{"compound": "rh-In2O3", "method": "AMSET without the carriers' screening of phonons (r2SCAN's bands fitted to HSE06's, with spin-orbit coupling)", "hole mobility at 600 K (AMSET) [cm² V⁻¹ s⁻¹]": 1, "maximum p-type power factor at 600 K from AMSET [μW/(cm K²)]": 8.1, "AMSET thermopower at 600 K for 10¹⁹ cm⁻³ hole doping [μV K⁻¹]": 656, "peak p-type ZT at 600 K with an assumed lattice thermal conductivity": 0.45, "μh (AMSET, 600 K, second-best axis) [cm² V⁻¹ s⁻¹]": 1, "intrinsic hole–polar-phonon scattering rate at 600 K [per ps]": 305.2}
{"compound": "chalcopyrite CuAlSe2", "system": "temperature: 300, grain: 1", "method": "Boltzmann equation in r2SCAN", "average lattice thermal conductivity at 300 K from the Boltzmann transport equation with r2SCAN [W/(m·K)]": 5.76, "r2SCAN BTE phonon thermal conductivity κph in the direction of poorest heat conduction at 300 K [W/(m·K)]": 5.58, "max-to-min anisotropy ratio of the phonon thermal conductivity at 300 K from r²SCAN BTE calculations": 1.10, "mean phonon Γ/ω at 300 K (r2SCAN BTE) [%]": 1.75, "proportion of κL due to wave-like phonon tunnelling at 300 K (Boltzmann equation, r2SCAN) [%]": 1.95, "orientationally averaged lattice thermal conductivity κ_lat for 1 nm grains at 300 K from the Boltzmann transport equation with r2SCAN [W/(m·K)]": 0.373}
{"compound": "PbFeO(BO3)", "space_group": "Pnma", "method": "Boltzmann equation in r2SCAN+U", "remark": "without scattering by spins", "ratio of κph along the most conductive direction to that along the least conductive (300 K, Boltzmann equation, r²SCAN+U)": 1.87, "r2SCAN+U BTE phonon thermal conductivity κph in the direction of poorest heat conduction at 300 K [W/(m·K)]": 2.11, "isotropically averaged lattice contribution to the thermal conductivity at 300 K (DFT+U, r2SCAN functional) [W/(m·K)]": 2.97}
{"compound": "Bi5Se5S2", "space_group": "C2/m", "method": "r2SCAN+rVV10", "volumetric mass density [g/cm³]": 7.44, "decomposition energy ΔEd (compound minus competing phases) [meV atom⁻¹]": 62, "cohesion energy [eV per atom]": 3.07, "DOS at EF [per eV per atom]": 0.30}